Task: estimate the r2SCAN+rVV10 result for AlTe4Y5 (I4/m, tetragonal).
Answer: unscreened free-carrier plasma energy ħω_p 3.45 eV, lowest of the three principal unscreened plasma energies 3.25 eV, lowest plasmon energy 15.61 eV, solar absorptivity of the opaque material 59 %, luminous transmittance of a 10 nm thick film 46 % and hyperbolic spectral bandwidth Δ(ħω) 0.00 eV

Q: What does DFT (r2SCAN) give for CaCdPt (Pnma, orthorhombic)?
A: The reflectance at 450 nm is 53 %, the reflectance at 550 nm is 54 %, the reflectance at 633 nm is 57 % and the reflectance at 650 nm is 57 %.

Q: What does DFT (r2SCAN) give for CoIr4La2P3 (P-4m2, tetragonal)?
A: The relative change in magnetic moment per unit volumetric strain, (dM/M)/(dV/V) is 0.30 and the incompressibility K is 187 GPa.

Task: estimate the r2SCAN+rVV10 result for BiLaSb (Cmce, orthorhombic).
Answer: ε1 at 633 nm 2.0 and imaginary relative permittivity (2nk) at 633 nm 12

Q: What does r2SCAN+U shifted to the HSE06 gap give for Ba2LaWO6 (P21/c)?
A: The refractive index at 589 nm normal to the ab plane is 1.95, the refractive index nb at 589 nm is 2.09 and the refractive index along the a axis at 589 nm is 2.12.

Q: What does r2SCAN+U+rVV10 give for FMoO (C2/m, monoclinic)?
A: The cell volume per atom is 12.7 Å^3/atom.

Q: What does DFT (r2SCAN) give for CuNi2Sb (I4/mmm, tetragonal)?
A: The bare plasma frequency ωpl is 6.67 eV, the Fermi-surface rms average of vF is 6.91 ×10⁵ m/s, the product of resistivity and mean free path is 7.63 ×10⁻¹⁶ Ω m², the ωp,min is 6.61 eV, the largest intraband plasma frequency is 6.70 eV and the ρλ along the most favorable axis is 7.60 ×10⁻¹⁶ Ω m².

Q: What does DFT (r2SCAN) give for Co3Ga2Mg (P4/mmm, tetragonal)?
A: The magnetization M is 0.00 μ_B/atom.

Q: What does DFT (r2SCAN) give for B2Ca3N4 (C2/m, monoclinic)?
A: The energy above the hull (EAH) is 90 meV per atom, the atomisation energy per atom is 5.47 eV atom⁻¹ and the density ρ is 2.63 g/cm3.
Measurements on B2Ca3N4 (β, cubic, Im-3m) find a density of 2.511 g/cm³ (calculated from X-ray cell).

Task: estimate the DFT (r2SCAN) result for H6LiRbSi (P312, trigonal).
Answer: formation enthalpy -0.19 eV atom⁻¹

Task: estimate the DFT (r2SCAN) result for rhombohedral barium titanate (R3m, rhombohedral).
Answer: electronic band gap at the r2SCAN level without SOC 2.87 eV
As measured, BaTiO3 (P4mm) has a band gap of 3.4 eV (bulk).

Task: estimate the r2SCAN+rVV10 shifted to the HSE06 gap result for C8H6Br4 (P-1).
Answer: RI (long-wavelength limit) 1.87, optical permittivity ε_opt 3.51, refractive index at a wavelength of 589 nm 1.93, Δn (long-wavelength limit) 0.330, optical anisotropy Δn (589 nm) 0.386 and νd 20

Task: estimate the r2SCAN+rVV10 result for ReBr5 (rhenium pentabromide) (P-1, triclinic).
Answer: average Bader volume per Re atom 14.4 Å^3 and average Bader volume per Br atom 31.2 Å^3

Q: What does r2SCAN+U+rVV10 give for CoMoO6Po (P21212, orthorhombic)?
A: The antiferromagnetic transition temperature is 21 K, the T_ord (mean field) is 53 K and the Curie–Weiss θ is -59 K.

Q: What does r2SCAN shifted to the HSE06 gap give for Ba2HO3Sc (P4/nmm, tetragonal)?
A: The n⊥c (λ = 589 nm) is 1.99 and the RI at 589 nm (along c) is 2.02.

Task: estimate the DFT (r2SCAN) result for Ca8In3 (P-1, triclinic).
Answer: formation enthalpy -0.42 eV atom⁻¹

Q: What does DFT (r2SCAN) give for Cl2FrTl (R-3m, rhombohedral)?
A: The electronic band gap at the r2SCAN level without SOC is 3.65 eV.

Q: What does DFT (r2SCAN) give for La2US5 (Pnma)?
A: The compression modulus is 72 GPa.

Task: estimate the r2SCAN+U result for NiTe4O12 (P1).
Answer: O 2p electron count per atom (filled states) 4.9 and centre of gravity of the occupied O 2p states with respect to the top of the valence band -3.83 eV

Task: estimate the r2SCAN + spin-orbit coupling result for AlGaNa2Se4 (I-4, tetragonal).
Answer: spin splitting of the valence band 8 meV, valence-band spin-splitting constant 0.14 eV Å and spin-orbit-induced spin splitting in the conduction band 0.00 meV

Task: estimate the DFT (r2SCAN) result for CrMo4V4 (I4/mmm, tetragonal).
Answer: cell volume per atom 14.1 Å^3/atom

Task: estimate the DFT (r2SCAN) result for AgN4Zr6 (Cmcm, orthorhombic).
Answer: bare plasma frequency ωpl 2.84 eV, Fermi-surface rms average of vF 3.33 ×10⁵ m/s, product of resistivity and mean free path 22.4 ×10⁻¹⁶ Ω m², ωp,min 2.55 eV, largest intraband plasma frequency 3.11 eV and ρλ along the most favorable axis 19.2 ×10⁻¹⁶ Ω m²

Q: What does r2SCAN+rVV10 give for C6H6LaNO8S (P-1)?
A: The shortest H–O distance is 0.98 Å, the shortest H–C distance is 1.08 Å, the shortest C–O distance is 1.25 Å, the shortest N–O distance is 1.30 Å, the shortest C–C distance is 1.37 Å and the shortest O–S distance is 1.46 Å.

Task: estimate the r2SCAN+rVV10 result for C6H16Cl2GeP2 (C2/c).
Answer: average QTAIM charge of Ge 0.74 e, average QTAIM charge of C -0.69 e, average QTAIM charge of P 1.80 e, average QTAIM charge of H 0.08 e and average QTAIM charge of Cl -0.72 e

Q: What does DFT (r2SCAN) give for Ru2TaAl (P4/mmm)?
A: The N_4d(EF) of Ru in states/(eV·Ru atom) is 0.068, the N_5d(EF) of Ta in states/(eV·Ta atom) is 0.093 and the N_3p(EF) of Al in states/(eV·Al atom) is 0.017.

Task: estimate the DFT (r2SCAN) result for Ag5Au7 (C2/m, monoclinic).
Answer: ε1 at 633 nm -15 and imaginary relative permittivity (2nk) at 633 nm 2.3

Q: What does r2SCAN+U give for Cr3Na3O8Ti (R-3m, rhombohedral)?
A: The effective hole mass parallel to the ab plane is 3.9 mₑ and the hole effective mass along c is 8.4 mₑ.

Task: estimate the DFT (r2SCAN) result for C14Cl9Pr14 (Pc, monoclinic).
Answer: Pr 5d electron count per atom (filled states) 1.9, occupied Pr 5d band centre relative to EF -3.42 eV, C 2p electron count per atom (filled states) 3.0, occupied C 2p band centre relative to EF -4.53 eV, Cl 3p electron count per atom (filled states) 5.4 and occupied Cl 3p band centre relative to EF -6.01 eV

Q: What does DFT (r2SCAN) give for FePt6W (C2/m, monoclinic)?
A: The average QTAIM charge of W is 1.45 e, the average QTAIM charge of Fe is 1.00 e and the average QTAIM charge of Pt is -0.41 e.

Task: estimate the DFT (r2SCAN) result for BiNbZr (I4/mmm, tetragonal).
Answer: average QTAIM charge of Zr 1.18 e, average QTAIM charge of Nb 0.21 e and average QTAIM charge of Bi -1.39 e

Task: estimate the DFT (r2SCAN) result for CrMo3Nb4 (P4/mmm, tetragonal).
Answer: cell volume per atom 16.3 Å^3/atom

Q: What does r2SCAN+U+rVV10 give for Mn3O8Pb2 (C2/m, monoclinic)?
A: The average Bader volume per Pb atom is 23.6 Å^3, the average Bader volume per Mn atom is 6.7 Å^3 and the average Bader volume per O atom is 12.7 Å^3.